Simulation summary

1. MgZn7Se8 [F-43m], Cd substitutional on Mg, alloy with ordered site occupancies: r²SCAN Bader charge of the Cd atom in charge state 0 0.80 e
2. CdF2(111), top Cd atom (originally bonded to 7 F) carrying 1 C2H5 (the surface has 1 F fewer), 1.50 nm² cell: r2SCAN+rVV10 (remark: a state may be metastable) Bader atomic charge of Cd 1.22 e, total Bader charge of the ligands -0.36 e, outward displacement of the Cd atom 0.18 angstrom, shortest cadmium–surface bond length 2.28 angstrom, number of surface bonds retained by the Cd atom 6